Computed values

- ScAl₂InO₆ (R3): DFT-LDA (remark: doubtful: it includes the strain energy of another functional's geometry) energy of mixing from ScAl3O6 and ScIn3O6 in the R3 structure 43.05 meV/atom